Computed values

HSE06 predicts that the trigonal Bi2SrO6 (11-20) surface in P-31m (5.6 Å film) has a calculated smallest valence-to-conduction band gap at the same k-point of 2.420 eV. PBEsol gives the (100) surface of Fe3NiP2 in Pmn21 (5.3 Å film) a surface energy per unit area of 2.4 J m⁻². PBE gives triclinic In4S4TeSe in P1 a mass density of 5.247 g/cm³, a mean nearest-neighbour (NN) spacing of 2.623 angstrom, a lattice parameter along the a axis of 6.792 angstrom, a unit cell dimension b of 6.890 angstrom, a lattice parameter c of 7.244 angstrom and an average distance between Se and its 4 nearest neighbours of 2.789 angstrom. PBEsol predicts that the (010) surface of orthorhombic InS in Pnnm (5.3 Å film) has a mean nearest-neighbour (NN) spacing of 2.634 angstrom, a slab thickness between the outermost nuclei of 2.847 angstrom and a minimum atomic pair distance r_min of 2.634 angstrom. PBEsol gives the (010) surface of ThReB4 in Cmmm (9.5 Å film) a density of states N(E) averaged over approximately EF ± 0.2 eV of 0.450 states/eV per atom. PBE gives the (11-20) surface of CaMg in R-3m (3.7 Å film) a mean nearest-neighbour (NN) spacing of 3.369 angstrom, a slab thickness between the outermost nuclei of 2.189 angstrom and a minimum atomic pair distance r_min of 3.365 angstrom. PBEsol predicts that Zn8S6SeTe in Cm has an electron band mass of 0.15 mₑ. PBEsol gives the D022-Ga3Ti (1 0 0) surface (3.7 Å film) an E_vac − EF of 4.1 eV. PBEsol predicts that a neutral As-site vacancy (site 2 of 4) in tetragonal AlIn6As7 in I-4m2 (28-atom cell) has an average outward movement of the atoms coordinating the defect site of -0.180 angstrom and a maximum displacement of a host atom from its unrelaxed position of 0.993 angstrom. r²SCAN gives a neutral Si-site vacancy (site 6 of 7) in triclinic SnSi7Ge8 in P1 (32-atom cell, from the pure elements) (remark: doubtful: it includes the strain energy of another functional's geometry) an E_form of 2.9 eV. PBEsol gives neutral interstitial H in tetragonal tungsten disilicide (27-atom cell, W-rich) an E_form of 1.4 eV. PBEsol gives a neutral P-site vacancy (site 5 of 6) in trigonal AlGa2In3P6 in P3m1 (36-atom cell) (remark: doubtful) a calculated largest energy gap near the Fermi level of 0.347 eV.